Simulation summary

With r²SCAN, we obtain for CuInO₂ (P4mm) a density of states within about 0.2 eV of the Fermi level of 0.292 states/eV per atom and a mean Fermi velocity of 5.705 10⁵ m/s. Calculations on NiFeSe₂ (P-4m2) with LDA (remark: not the ground state) yield a density of states within about 0.2 eV of the Fermi level of 0.938 states/eV per atom, a mean Fermi velocity of 2.385 10⁵ m/s, a spin polarisation near the Fermi level of 44.09 % and a largest spin moment on one atom of 1.122 μB. Calculations on TaWCo₆ (P-6m2) with MS2 yield a density of states within about 0.2 eV of the Fermi level of 0.837 states/eV per atom. With PBE, we obtain for TaSbSe₅ (I4mm) a density of states within about 0.2 eV of the Fermi level of 0.454 states/eV per atom.